DFT results

| formula | space group | method | result |
|---|---|---|---|
| Ba3NbFe2S9 | P-3m1 | PBEsol | magnetization M 0.45 μB/atom |
| Fe₂AuNi₄ | Imm2 | EAM (force field) | bulk elastic modulus 139 GPa |